Computed values

With DFT (LDA), we obtain for tetragonal RbKCs$_{2}$Te$_{2}$ [P-4m2, no. 115] a mixing enthalpy with respect to F-43m CsRbTe and F-43m CsKTe of 0.420 meV per atom.